First-principles data

r²SCAN+rVV10 predicts that Cs3RbTe (space group #221) has a shear modulus G of 3 GPa and an E-modulus of 7 GPa. r2SCAN predicts that ordered Cd0.5Zn0.5SiAs2 (space group #82) has a shear modulus G of 41 GPa and an E-modulus of 103 GPa. r2SCAN predicts that La2O2Te (space group I4/mmm) has a shear modulus G of 36 GPa and an E-modulus of 92 GPa. r2SCAN gives Hf2ZrO6 (space group #29) a shear modulus G of 114 GPa and an E-modulus of 292 GPa. PBEsol predicts that PbZn6Pd7F42 (space group #148) has a shear modulus G of 23 GPa and an E-modulus of 56 GPa. r2SCAN predicts that ThPtSi (space group #109) has a shear modulus G of 42 GPa and an E-modulus of 115 GPa. r2SCAN gives In2Nb5N6 (space group #187) a shear modulus G of 76 GPa and an E-modulus of 197 GPa. r2SCAN predicts that Y9Hf10N20 (space group #2) has a shear modulus G of 151 GPa and an E-modulus of 364 GPa. r2SCAN gives CaMnB2O6 (space group C2/c) a shear modulus G of 139 GPa and an E-modulus of 341 GPa. PBEsol predicts that Rh2InBi2 (space group P-3m1) has a shear modulus G of 34 GPa and an E-modulus of 89 GPa. r2SCAN gives HfTa2Co2CuInSn2 (space group #156) a shear modulus G of 86 GPa. r2SCAN gives K4Ti7O14 (space group #4) a shear modulus G of 44 GPa and an E-modulus of 113 GPa.